Calculated properties

DFT (PBEsol) run on orthorhombic TiZrSiGe in Pmmm, No. 47, +2% [001] uniaxial strain finished: density of states within about 0.2 eV of the Fermi level = 0.538 states/eV per atom, mean Fermi velocity = 3.639 10⁵ m/s, energy relative to the unstrained cell = 1.309 meV/atom, uniaxial stress, positive in tension = 1.563 GPa
BLYP run on orthorhombic AgInO in Cmme, No. 67 (remark: doubtful: it relaxed to a cell whose proportions differ from the given one's by over 8%) finished: density of states within about 0.2 eV of the Fermi level = 0.041 states/eV per atom
DFT (PBE) run on rhombohedral ZnK4CSe in R3m, No. 160, (0001) biaxial strain, ε = -3% (remark: doubtful) finished: density of states within about 0.2 eV of the Fermi level = 0.073 states/eV per atom
DFT (PBEsol) run on trigonal V6CN2 in P312, No. 149, fixed Ta6CN2 cell finished: density of states within about 0.2 eV of the Fermi level = 0.767 states/eV per atom
rev-vdW-DF2 run on monoclinic WZrS4 in P2/m, No. 10, at 0.5 gigapascals finished: density of states within about 0.2 eV of the Fermi level = 0.528 states/eV per atom
DFT (PBE) run on Ta3V3Sb2 in Pmm2 (remark: doubtful) finished: density of states within about 0.2 eV of the Fermi level = 0.500 states/eV per atom
DFT (PBE) run on NiCuAl in I4mm, +2% biaxial strain in the (100) plane finished: density of states within about 0.2 eV of the Fermi level = 0.472 states/eV per atom, mean Fermi velocity = 6.040 10⁵ m/s, energy relative to the unstrained cell = 1.751 meV/atom, mean in-plane stress, positive in tension = 1.503 GPa
RPBE run on PdTeSe in C2/m finished: density of states within about 0.2 eV of the Fermi level = 0.459 states/eV per atom
DFT (LDA) run on antifluorite Be2Si finished: density of states within about 0.2 eV of the Fermi level = 0.135 states/eV per atom
AM05 run on tetragonal MnLiSb2 in P4/nmm, No. 129 (remark: doubtful) finished: density of states within about 0.2 eV of the Fermi level = 0.612 states/eV per atom
DFT (r2SCAN) run on trigonal TiSnTe4 in P-3m1, No. 164 finished: density of states within about 0.2 eV of the Fermi level = 0.404 states/eV per atom
DFT (PBEsol) run on hexagonal MoTiN2 in P-6m2, No. 187, +1.2% [1-100] uniaxial strain finished: density of states within about 0.2 eV of the Fermi level = 0.612 states/eV per atom, mean Fermi velocity = 2.609 10⁵ m/s
DFT (PBEsol) run on Nb in Fm-3m finished: density of states within about 0.2 eV of the Fermi level = 1.504 states/eV per atom, mean Fermi velocity = 4.990 10⁵ m/s
DFT (PBEsol) run on cubic Co3Ir in Pm-3m, No. 221, fixed TaCo3 cell (remark: doubtful) finished: density of states within about 0.2 eV of the Fermi level = 1.403 states/eV per atom, mean Fermi velocity = 2.833 10⁵ m/s, spin polarisation near the Fermi level = -32.69 %, largest spin moment on one atom = 1.639 μB
GFN1-xTB (tight binding) run on orthorhombic SnGe9 in Imm2, No. 44, at 6 gigapascals finished: density of states within about 0.2 eV of the Fermi level = 0.044 states/eV per atom
DFT (r2SCAN) run on B2 GaCo in Pm-3m, No. 221, +0.8% [111] uniaxial strain finished: density of states within about 0.2 eV of the Fermi level = 0.520 states/eV per atom, mean Fermi velocity = 2.606 10⁵ m/s, energy relative to the unstrained cell = 0.059 meV/atom, uniaxial stress, positive in tension = 2.334 GPa